DFT results

According to PBEsol, Ta2Mg3CaN6 (P1, No. 1) has a volume of 13.9 Å³ per atom.

At the r²SCAN level, Ba3SiO (Imma) (at 6 GPa) shows a longest distance from O to its first shell of neighbours of 2.641 Å and a change in volume of -10.83 %.

At the QSGW level, YBaSe2F (P4/mmm, No. 123) shows a calculated band gap of 3.28 eV.

According to HSE06, CdPb6Se7 (I4/mmm, No. 139) has a calculated smallest direct gap of 0.910 eV.